DFT results

r²SCAN run on CuO in P42/mmc, -2.4% uniaxial strain along [100] finished: density of electronic states g(E) within roughly 0.2 eV on either side of the Fermi level = 0.560 states/eV per atom, average band velocity magnitude at EF = 2.920 10⁵ m/s, strain energy per atom = 3.425 meV per atom, uniaxial stress σ (positive in tension) = -4.237 GPa
rVV10 run on MgGeZn2O4 in Pmm2, on the lattice of MgSnZn2O4 (remark: without LO-TO splitting) finished: highest Γ-point phonon frequency = 541 1/cm
MACE-MPA-0 (machine-learned potential) run on MnP-type IrSi in Pnma finished: E_f = -0.71 eV per atom; vs experiment: formation enthalpy -134 kJ/mol (298 K)
PBEsol run on cubic AuCu4Sb in F-43m, No. 216 finished: lowest zone-center optical phonon frequency (negative if imaginary) = 20.52 1/cm
MACE-MPA-0 (machine-learned potential) run on SrMgYWO6 in Cm finished: V/N = 13.5 Å^3/atom
LDA run on trigonal TiZrTaSe6 in P3m1, No. 156, +0.75% biaxial strain in the (0001) plane finished: calculated E_gap = 0.00 eV
B1WC run on cubic NbPtGa in F-43m, No. 216 finished: calculated E_gap = 1.25 eV
r²SCAN run on orthorhombic Cd2Hg2ZnSe5 in Imm2, No. 44 finished: E_f = -0.56 eV per atom
SevenNet-0+D3(BJ) (machine-learned potential) run on BiSbS3 in Pmn21 finished: V/N = 23.3 Å^3/atom
GFN1-xTB (tight binding) run on tetragonal SnSi2Ge3 in I-4m2, No. 119 finished: V/N = 24.5 Å^3/atom
PBEsol run on BaLiBSe3 in C2/m, at 6 GPa (remark: without LO-TO splitting) finished: highest Γ-point phonon frequency = 756 1/cm
r²SCAN run on MgZnTe2 in Pmc21, -1.2% biaxial strain in the (100) plane finished: lowest zone-center optical phonon frequency (negative if imaginary) = 39.01 1/cm, mean electronic dielectric constant ε∞ = 6.174, isotropically averaged refractive index n(λ → ∞) = 2.485
rVV10 run on hexagonal InHBr2 in P63/mmc, No. 194 finished: V/N = 21.7 Å^3/atom
r²SCAN run on monoclinic K2ScSbTe4 in P2/m, No. 10 finished: average nearest-neighbor distance around Te (CN = 3) = 3.029 angstrom
HSE06 run on monoclinic BaSr3Li4Sb4 in C2/m, No. 12 (remark: doubtful) finished: me* = 0.36 m₀
PBEsol run on orthorhombic Au2CdPbS2Se2 in Fmm2, No. 42 finished: density of electronic states g(E) within roughly 0.2 eV on either side of the Fermi level = 0.427 states/eV per atom